First-principles data

ωB97M-V//ωB97X-D3(BJ) run on gaseous ScCp, name: (cyclopentadienyl)scandium finished: Sc 4s character of the excess-electron orbital in the relaxed anion = 76 %, fraction of the relaxed anion's excess-electron orbital outside the occupied free-atom shells = 21 %, r_rms of the extra electron's orbital in the relaxed anion = 2.9 Å